{"formula": "4H-carborundum", "case": "sulfur dopant on a silicon site, 4H polytype, charge -1, spin 1/2, on the quasi-cubic site of Si, about Cs symmetry", "xc": "r2SCAN on HSE06 geometries", "sum of C atomic spin populations [electrons]": 0.66, "sum of S atomic spin populations [electrons]": 0.14, "sum of Si atomic spin populations [electrons]": 0.20}
{"formula": "C (carbon)", "sg": "Fd-3m, cubic", "case": "substitutional chromium impurity, charge 0, spin 1, about Td symmetry", "xc": "DD-PBE0 on HSE06 geometries", "sum of C atomic spin populations [electrons]": 0.08, "sum of Cr atomic spin populations [electrons]": 1.92}
{"formula": "baddeleyite (zirconium(IV) oxide)", "case": "defect pair of a carbon dopant on an oxygen site and a niobium dopant on a zirconium site, charge -2, spin 1/2, on the O site with 4 Zr at a mean 2.21 Å, about C1 symmetry", "xc": "DD-PBE0 on HSE06 geometries", "sum of C atomic spin populations [electrons]": 0.00, "sum of Nb atomic spin populations [electrons]": 0.71, "sum of O atomic spin populations [electrons]": 0.18, "sum of Zr atomic spin populations [electrons]": 0.11}
{"formula": "β-trisilicon tetranitride", "case": "defect pair of a carbon dopant on a silicon site and a titanium dopant on a silicon site, charge -1, spin 1/2, about Cs symmetry", "xc": "DFT-HSE06", "sum of C atomic spin populations [electrons]": 0.01, "sum of N atomic spin populations [electrons]": 0.08, "sum of Si atomic spin populations [electrons]": 0.04, "sum of Ti atomic spin populations [electrons]": 0.87}